DFT results

r²SCAN ΔSCF on r²SCAN+rVV10 geometries run on bare α-Al2O3(0001), Cl atom (bonded to Al of the surface) of reacted NbCl5 (split into Cl4Nb (on Al and O) and Cl (on Al)), coverage 0.73 per nm² (remark: not checked against measurements; other products may be lower) finished: Cl 2p3/2 BE shift from the 5-atom average of Cl bonded to Nb in gas-phase NbCl5 = -2.86 eV, initial-state Cl 2p3/2 core-level shift vs. Cl bonded to Nb in gas-phase NbCl5, averaged over 5 such atoms = -2.66 eV, CLS_FS of Cl 2p3/2 with respect to Cl bonded to Nb in gaseous NbCl5, a mean over 5 such atoms = -0.20 eV
HSE06 run on cubic diamond (C), N_C–Al_C pair, charge -1, spin 1/2, about Cs symmetry, nucleus: C with 3 C at 1.49 to 1.50 Å, with the most spin finished: ¹³C hyperfine A-tensor eigenvalue closest to zero = 130 MHz, middle principal component of the carbon-13 HFC tensor (ordered by magnitude) = 131 MHz, A(¹³C) principal value (largest in magnitude) = 319 MHz, core polarisation term of the ¹³C isotropic HFCC = -75.3 MHz
DD-PBE0 on HSE06 geometries run on monoclinic ZrO2 (space group P21/c), Cl on O's site next to Hf on Zr's site, charge 0, spin 1/2, on the O site with 3 Zr at a mean 2.09 Å, about C1 symmetry, nucleus: Zr with 6 O at 2.10 to 2.27 Å and 1 Cl at 2.44 Å, with the most spin (remark: hardly checked against measurements for such a metal; the orbital term is left out, and may be large; the isotropic part lacks core polarization) finished: ⁹¹Zr anisotropic hyperfine coupling constant b (A∥ = a + 2b) = -10.4 MHz
r²SCAN on PBEsol geometries run on NiAl (space group Pm-3m, #221), boron atoms randomly occupying aluminum lattice sites, defect-to-lattice-site ratio 6.1:100, corresponding to 12% of the aluminum positions (remark: many defects may have changed form on relaxing) finished: approx. Ni share of PDOS(EF) = 90 %, approx. Al share of PDOS(EF) = 8 %, approx. B share of PDOS(EF) = 2 %
r2SCAN run on In-Ga-Zn oxide (amorphous, 1:3:6 metal atomic ratio), O atom (bonded to 1 In, 1 Ga and 1 Zn; 3.94 Å from the defect) at interstitial H (charge -1; as H on metal; nearest metals Zn at 1.7 Å, Zn at 1.9 Å, Zn at 2.0 Å, Zn at 3.1 Å and Zn at 3.4 Å) (remark: not checked against measurements; a learned potential made the glass; usually not the lowest form at this charge; includes a lasting rearrangement of the glass; without the cell's charged background, about 0.2 eV higher per unit of positive charge; with the core hole its sign may differ) finished: initial-state O 1s core-level shift (CLS) from the mean O binding energy in the defect-free film = -0.60 eV, O 1s BE shift (initial state only, same atom, defective minus pristine) = -0.03 eV
harmonic transition-state theory on optB88-vdW//rev-vdW-DF2 run on surface reaction HCOO_ads → CO2_ads + H_ads on single-crystal Ir(100) (remark: the same calculation in rev-vdW-DF2 missed its lab check on barriers) finished: log10(k1/s⁻¹), forward step, T = 200 °C = 3.6, log10(k1/s⁻¹), forward step, T = 300 °C = 5.1, log10(k1/s⁻¹), forward step, T = 400 °C = 6.2, lg(k_rev/s⁻¹) at 300 °C, site-normalised, unit coverages = 5.9
r²SCAN with semicore states run on amorphous In-Ga mixed oxide with a molar In-to-Ga ratio of 3:1, Ga atom (bonded to 5 O at 1.82 to 2.12 Å), non-defective cell, melt-quench realization 7 (remark: such values missed their lab check; a learned potential made the glass) finished: ⁷¹Ga quadrupole coupling constant (C_Q) = 22.1 MHz
B3LYP-D4/C-PCM with 12 explicit outer waters run on InI2(H2O)4⁺ (aq), octahedrally coordinated, singlet spin state finished: mean bond length ⟨In–I⟩ = 2.844 Å, average In–OH₂ bond length = 2.258 Å, H-bond count with outer waters (solute as donor) = 8, number of H-bonds accepted by the solute from the outer waters = 2
r²SCAN with HSE06 band edges run on MgZnO2 (space group Pmc21), Pt on Zn's site, an ordered alloy (remark: spin-orbit coupling matters here, and is left out; less sure for a partly filled d or f shell; an unsure finite-size correction; the host's gap may be too narrow) finished: (+/2+) charge transition level above the VBM = 1.09 eV, (+/2+) charge transition level below the CBM = 2.78 eV
HSE06//r²SCAN+rVV10 run on (001) surface of anatase TiO2, initially clean, following adsorption of 5.5 HCl nm⁻², removal of one surface atom as H2O(g), 1.28 nm² slab cell (remark: not checked against measurements; a rebuilt layer, which a real surface needn't reach; an upper bound; the starting surface has a lower form) finished: ΔE_removal at the most favorable site found, with any ligands drawn from the surface = 0.90 eV
LAK on r²SCAN geometries run on amorphous In-Ga-Zn oxide (In:Ga:Zn = 3:1:1), Ga atom (bonded to 4 O; 2.73 Å from the defect) at interstitial H (charge +1; as a hydroxyl; nearest metals In at 2.6 Å, In at 2.6 Å, In at 2.6 Å, Ga at 2.7 Å and In at 2.8 Å) (remark: such values missed their lab check; a learned potential made the glass; includes a lasting rearrangement of the glass) finished: ⁷¹Ga quadrupole coupling constant (C_Q) = 24.7 MHz
r²SCAN+rVV10 run on PtSSe on PtS2 with the S plane at the interface (S-Pt-Se upward), AbC CbA stacking, stacking listed bottom to top, anions in uppercase, layers strained to a common in-plane lattice constant (remark: not checked against measurements) finished: stacking energy ΔE_stack relative to the AbC AcB registry = 106.48 meV per unit cell, perpendicular distance between facing atomic planes of neighbouring layers = 3.730 Å, electrostatic potential offset between vacuum plateaus (top minus bottom) = 719.9 mV